monoclinic ordered Ga0.75Al0.25As0.25Sb0.5P0.25 (Pm) | rSCAN (remark: doubtful: it includes the strain energy of another functional's geometry) | E_mix (ref. Ga3AlAsSb3 and Ga3AlAsP3, both Pmm2): 17.77 meV atom⁻¹